crystal, symmetry, functional, remark, result
LaMn2O6, P-31m, DFT (PBEsol), -, transverse speed of sound in a polycrystal 3.055 km/s; elastic Debye temperature 448.5 K
In7Sn3, C2/m, BEEF-vdW, -, density of states within about 0.2 eV of the Fermi level 0.516 states/eV per atom
V3B4, Immm, r2SCAN meta-GGA, without LO-TO splitting, top optical phonon 910 cm-1
Sc2TaNbGe2, "P-4m2, tetragonal", optB86b-vdW, -, density of states within about 0.2 eV of the Fermi level 0.963 states/eV per atom